Compound  Space group  Theory  Result
Nb2MoRu  P4/mmm  PBEsol  elastic modulus C$_{13}$ 159.4 GPa; elastic modulus C$_{33}$ 427.9 GPa; elastic modulus C$_{44}$ 85.06 GPa; Poisson's ratio ν$_{H}$ in the Hill approximation 0.316; polycrystalline longitudinal elastic wave velocity v$_{l}$ 6.210 km s⁻¹; polycrystalline transverse sound velocity 3.221 km s⁻¹
PdCo8  I4/mmm  PBEsol  elastic modulus C$_{13}$ 188.2 GPa; elastic modulus C$_{33}$ 319.0 GPa; elastic modulus C$_{44}$ 156.9 GPa; largest on-site spin moment 1.731 μB; Poisson's ratio ν$_{H}$ in the Hill approximation 0.295; polycrystalline longitudinal elastic wave velocity v$_{l}$ 6.243 km s⁻¹
Ta2ZnC  R-3m  PBEsol  elastic modulus C$_{13}$ 120.2 GPa; elastic modulus C$_{33}$ 288.3 GPa; elastic modulus C$_{44}$ 109.5 GPa; intraband plasma frequency ω$_{p}$ (isotropic average) 3.106 eV; ħω_p,ab 2.896 eV; ħω_p,c 3.489 eV
Y$_{2}$NO  R$\bar{3}$m  PBEsol  elastic modulus C$_{13}$ 100.8 GPa; elastic modulus C$_{33}$ 285.4 GPa; elastic modulus C$_{44}$ 121.9 GPa; intraband plasma frequency ω$_{p}$ (isotropic average) 5.944 eV; ħω_p,ab 6.095 eV; ħω_p,c 5.632 eV
MgCdZn$_{2}$O$_{4}$  I$\bar{4}$2m  PBEsol  elastic modulus C$_{13}$ 115.4 GPa; elastic modulus C$_{33}$ 141.9 GPa; elastic modulus C$_{44}$ 52.24 GPa; Poisson's ratio ν$_{H}$ in the Hill approximation 0.379; polycrystalline longitudinal elastic wave velocity v$_{l}$ 5.636 km s⁻¹; polycrystalline transverse sound velocity 2.487 km s⁻¹
HfVAl2  I4/mmm  PBEsol  elastic modulus C$_{13}$ 98.19 GPa; elastic modulus C$_{33}$ 182.4 GPa; elastic modulus C$_{44}$ 106.8 GPa; intraband plasma frequency ω$_{p}$ (isotropic average) 4.472 eV; ħω_p,ab 4.410 eV; ħω_p,c 4.593 eV
CsYIn$_{2}$Br$_{6}$  R3  WC  elastic modulus C$_{13}$ 9.65 GPa; elastic modulus C$_{33}$ 12.08 GPa; elastic modulus C$_{44}$ 4.19 GPa; Poisson's ratio ν$_{H}$ in the Hill approximation 0.424; polycrystalline longitudinal elastic wave velocity v$_{l}$ 1.967 km s⁻¹; polycrystalline transverse sound velocity 0.716 km s⁻¹
CsCdP  P6$_{3}$/mmc  PBEsol+D3(BJ)  elastic modulus C$_{13}$ 12.54 GPa; elastic modulus C$_{33}$ 47.22 GPa; elastic modulus C$_{44}$ 16.82 GPa; Poisson's ratio ν$_{H}$ in the Hill approximation 0.241; polycrystalline longitudinal elastic wave velocity v$_{l}$ 3.614 km s⁻¹; polycrystalline transverse sound velocity 2.112 km s⁻¹
Zn$_{5}$OSe$_{4}$  I$\bar{4}$m2  PBEsol  elastic modulus C$_{13}$ 61.09 GPa; elastic modulus C$_{33}$ 90.05 GPa; elastic modulus C$_{44}$ 36.57 GPa; Poisson's ratio ν$_{H}$ in the Hill approximation 0.328; polycrystalline longitudinal elastic wave velocity v$_{l}$ 4.521 km s⁻¹; polycrystalline transverse sound velocity 2.285 km s⁻¹
ZrPd2Au  I4/mmm  PBEsol  elastic modulus C$_{13}$ 147.9 GPa; elastic modulus C$_{33}$ 273.1 GPa; elastic modulus C$_{44}$ 94.29 GPa; intraband plasma frequency ω$_{p}$ (isotropic average) 4.500 eV; ħω_p,ab 4.577 eV; ħω_p,c 4.341 eV
TaRuNiCu  I-4m2  PBEsol  elastic modulus C$_{13}$ 222.4 GPa; elastic modulus C$_{33}$ 314.1 GPa; elastic modulus C$_{44}$ 117.9 GPa; intraband plasma frequency ω$_{p}$ (isotropic average) 4.713 eV; ħω_p,ab 4.208 eV; ħω_p,c 5.589 eV
CsMgAgTe$_{2}$  I$\bar{4}$m2  PBEsol  elastic modulus C$_{13}$ 13.92 GPa; elastic modulus C$_{33}$ 32.49 GPa; elastic modulus C$_{44}$ 11.78 GPa; Poisson's ratio ν$_{H}$ in the Hill approximation 0.270; polycrystalline longitudinal elastic wave velocity v$_{l}$ 2.722 km s⁻¹; polycrystalline transverse sound velocity 1.528 km s⁻¹